compound & space group & case & functional & magnetization M [μ_B/atom] \\
\hline
O'3-NaNiO2 & C2/m & -0.75% biaxial strain in the (001) plane & PBEsol & 0.25 \\